First-principles data

| compound | system | theory | remark | transition-state energy relative to that on the clean surface, both referenced to the gas phase [eV] |
|---|---|---|---|---|
| reaction Ru(EtCp)(dmpd)* → Ru(CH3C(CH)CHC(CH2)CH3)(EtCp)* + H* on Ru(0001) precovered with 7.5 O per nm² | 1.59 nm² cell, dmpd: 2,4-dimethylpentadienyl | RPBE//rev-vdW-DF2 | - | 0.30 |
| reaction MoCl4* + B* → MoCl3* + BCl* on Mo(110) precovered with 23.2 B per nm² | periodic surface cell of 1.12 square nanometres | RPBE//rev-vdW-DF2 | the barrier may be too high, as the path starts above the reactants' lowest state | 0.66 |